First-principles data

formula	space group	case	functional	remark	surface energy per unit area [J m-2]
WPtCu	#129	(100) surface, 5.5 Å film	DFT-HSE06	doubtful: it includes the strain energy of another functional's geometry	2.36
KAuCl2	#194	(11-20) surface, 7.4 Å film	PET-OMAD-S (machine-learned potential)	-	0.09